Simulation summary

| crystal | symmetry | method | remark | result |
|---|---|---|---|---|
| Lu2W3O12 | C2/c | r2SCAN | - | mean Bader basin volume (Lu) 11.6 Å³; mean Bader basin volume (W) 9.7 Å³; mean Bader basin volume (O) 13.9 Å³ |
| Sr3Rh4Bi4 | I-43m | r2SCAN+rVV10 | - | states at the Fermi level per eV per atom of its element (Sr 4d) 0.21; states at the Fermi level per eV per atom of its element (Rh 4d) 0.57; states at the Fermi level per eV per atom of its element (Bi 6s) 0.027; states at the Fermi level per eV per atom of its element (Bi 6p) 0.35 |
| PdAl4Ge | I41/amd | r2SCAN | metallic, and in good metals electrons carry most of the heat | bulk over shear modulus 2.27; longitudinal sound speed 5.84 km/s; transverse sound speed 3.07 km/s; mean sound speed 3.44 km/s; Debye temperature 392 K; minimum lattice thermal conductivity 0.98 W/(m K) |
| Sc5In | Amm2 | r2SCAN | - | formation energy -0.17 eV per atom |
| RbAg3Cd(CN)6 | P312 | r2SCAN shifted to the HSE06 gap | - | onset of direct absorption at 1 per μm 3.77 eV; calculated onset above band gap 0.00 eV; onset of direct absorption at 10 per μm 3.99 eV; direct absorption at 589 nm 0.00 per μm; efficiency of an ideal solar cell 0.5 μm thick by direct absorption 0.3 % |
| Ba2ZrSeS3 | Immm | r2SCAN+rVV10 | - | electron effective mass 0.27 electron masses |
| Sc3MoO6 | R-3 | r2SCAN+U | - | elastic constant (C11) 288 GPa; elastic constant (C12) 120 GPa; elastic constant (C13) 147 GPa; elastic constant (C33) 261 GPa; elastic constant (C44) 76.1 GPa; elastic constant (C14) -3.9 GPa |
| TiNi6Al | P4/mmm | r2SCAN | - | shear modulus 101 GPa; Young's modulus 260 GPa; Poisson ratio 0.29; density 7.95 g/cm³; hydrostatic bulk modulus 209 GPa; universal anisotropy index 1.0 |